Calculated properties

| formula | system | method | remark | ΔE<sub>ads</sub> for the molecularly adsorbed state (negative = stable) [eV] |
|---|---|---|---|---|
| H/O/TiN(111) with a full O layer on the next-layer N sites and an H:O ratio of 1:3, H sitting on O | tricarbonyl(2,3-dimethylbutadiene)ruthenium adsorbed, 0.93 nm² supercell | RPBE//r2SCAN+rVV10 | not checked against measurements | 0.26 |